Calculated properties

trigonal TiVS2 [P-3m1] was studied in DFT-LDA (remark: doubtful: it includes the strain energy of another functional's geometry), where its energy relative to the P-31m order equals -0.663 meV/atom.

trigonal Nb4Ga2BC [P-3m1] was studied in MS0 (remark: doubtful: it includes the strain energy of another functional's geometry), where its energy relative to the P-31m order equals 13.69 meV/atom.

Within BEEF-vdW, rhombohedral CoNiCl6 [R-3m] (remark: doubtful: it includes the strain energy of another functional's geometry) is found to have an energy relative to the P-31m order of 0.330 meV/atom.